Formula	Symmetry	System	Functional	Remark	Result	measured
ordered MoSe0.5Te1.5	P3m1, #156	neutral vacancy on the Te sublattice (site 1 of 3), 24-site supercell	rev-vdW-DF2	-	average nearest-neighbor outward relaxation at the defect site -0.046 Å; greatest distance moved by any host atom 0.069 Å	-
MoSSe	P-3m1, #164	-	PBE0@PBE	-	calculated minimum vertical band gap 2.741 eV	-
GaAlO3	R3c, #161	Pb at the Ga position, substituted fraction x = 1/8	rSCAN	-	total magnetization of the cell 1 Bohr magnetons; maximum site-projected spin moment 0.232 Bohr magnetons	-
Ge2SiN4	Cc, #9	-	PBE0	-	calculated maximum gap around the Fermi energy 4.935 eV; calculated occupied-unoccupied gap 4.935 eV	-
ordered HgS0.5Se0.5	P3m1, #156	Sb at the Se position (site 2 of 3), substituted fraction x = 1/9	vdW-DF-cx	doubtful: the moment doesn't fit the electron count, so bands are partly filled on this k-mesh	calculated occupied-unoccupied gap 0.000 eV	-
ordered Cd0.75Zn0.25Se0.5Te0.5	Cmm2, #35	-	DFT (PBEsol)	-	formation enthalpy -0.5 eV/atom	-
ZnSn3O4	I4mm, #107	sheet, 3-layer	PET-OMat-S+D3(BJ) (machine-learned potential)	-	energy of cleavage 0.4 J/m2	-
β-tin(IV) nitride	-	-	r2SCAN meta-GGA	-	calculated maximum gap around the Fermi energy 0.309 eV; calculated occupied-unoccupied gap 0.309 eV	Sn3N4 (γ, spinel, Fd-3m): band gap = 1.55 eV
MoN (molybdenum mononitride)	P3m1, #156	P at the N position, substituted fraction x = 1/18	DFT (PBE)	-	DOS within ~0.4 eV of EF 0.545 states/eV per atom	-
ordered NiGe0.5Si0.5(100) slab	P2_1, #4	thickness t = 13.7 Å	DFT (PBEsol)	-	average nearest-neighbor distance 2.336 Å; separation of the film's two opposite outermost atomic planes 12.61 Å; minimum interatomic distance 2.237 Å	-
ordered BiSbSe1.75S0.25Te	-	sheet	r2SCAN meta-GGA	doubtful	ionization potential (IP) 5.8 eV	-
KO4Cl	Pnma	(001) surface, 3.6 Å film	PBE+D3(BJ)	doubtful: it includes the strain energy of another functional's geometry	E_surf 0.2 J/m2	-
Sc2SeTe2	-	sheet	DFT (PBEsol)	doubtful	CBM depth below vacuum 4.7 eV	-
GaAlP2	R3m	(11-20) surface, 3.9 Å film	DFT (PBEsol)	-	ionization potential (IP) 5.8 eV	-
ordered In0.25Ga0.75Se0.75S0.25	P3m1, #156	As at the Se position (site 3 of 3), substituted fraction x = 1/12	PBE+D3	-	calculated occupied-unoccupied gap 0.000 eV	-
corundum-type indium sesquioxide(0001) slab	-	thickness t = 14.6 Å	revPBE+D3(BJ)	-	ionization potential (IP) 6.3 eV	In2O3 (Ia-3): ionisation energy = 8.15 eV
ordered In0.875Al0.125N	P-42m, #111	neutral vacancy on the N sublattice (next to 1 Al), 32-site supercell	PBEsol+D3(BJ)	-	calculated maximum gap around the Fermi energy 0.799 eV; calculated occupied-unoccupied gap 0.000 eV	-
ordered In0.5Ga0.5Se	P-3m1, #164	sheet, 2-layer	r2SCAN+D3(BJ)	doubtful	CBM depth below vacuum 4.6 eV	-
MgSn2GeO4	Pm, #6	sheet, number of layers: 1	rVV10	-	energy of cleavage 0.4 J/m2	-
Hf2ZrSTe4Se	Cm, #8	-	r2SCAN+rVV10	doubtful: it includes the strain energy of another functional's geometry	formation enthalpy -1.2 eV/atom	-
PdSi (palladium monosilicide)	P2_13, #198	(001) slab, thickness t = 4.9 Å	DFT (PBEsol)	doubtful	DOS within ~0.2 eV of EF 0.249 states/eV per atom	-
ordered Sc0.5Al0.5N	R3m, #160	Si at the N position (next to 3 Al and 1 Sc), substituted fraction x = 1/14	r2SCAN meta-GGA	-	total magnetization of the cell 1 Bohr magnetons; maximum site-projected spin moment 0.219 Bohr magnetons	-
NbMoS2Se2	P-6m2, #187	neutral vacancy on the Mo sublattice, 24-site supercell	optB88-vdW	-	DOS within ~0.4 eV of EF 0.686 states/eV per atom	-
ordered W0.5Mo0.5Se2	P-6m2, #187	-	PBE+D3(BJ)	-	shear modulus (VRH average) 43.52 GPa; VRH Young's modulus 104.0 GPa; elastic stiffness coefficient c11 193.2 GPa; elastic stiffness coefficient c12 39.21 GPa; elastic stiffness coefficient c13 13.44 GPa; elastic stiffness coefficient c33 67.13 GPa	-
CaNi2O4	I41/a	-	mBJ	-	maximum site-projected spin moment 1.107 Bohr magnetons	-
ordered In0.4Ga0.6As0.8Sb0.2	Cm, #8	-	PET-OMat-S (machine-learned potential)	-	Debye temperature derived from elastic moduli 260.6 K	-
SnO (stannous oxide)	Pmn2_1, #31	sheet, 4-layer	DFT-LDA	-	CBM depth below vacuum 3.8 eV	SnO (P4/nmm): electron affinity = 3.8 eV (printed film about 4 nm thick, UPS)
Ge2Sc2Se5	P-3m1, #164	sheet, 2-layer	HSE06 hybrid DFT	-	CBM depth below vacuum 4.7 eV	-
Rb4MoSe4	P-43m, #215	-	DFT (PBE)	-	hole effective mass (harmonic mean over directions) 2.132 mₑ; maximum site-projected spin moment 1.449 Bohr magnetons	-
Fe4Co2NiPd	Pmma, #51	-	DFT (PBEsol)	-	DOS within ~0.4 eV of EF 1.128 states/eV per atom; degree of spin polarisation around EF -36.80 %; maximum site-projected spin moment 2.618 Bohr magnetons	-
ordered PtGe0.5Si0.5	Pmma, #51	-	DFT (PBE)	-	volume per atom 16 Å³ per atom	-
AlBN2	Pm	-	r2SCAN meta-GGA	-	lattice parameter a 3.135 Å; length of lattice vector b 2.785 Å; cell parameter along the c axis 4.482 Å	-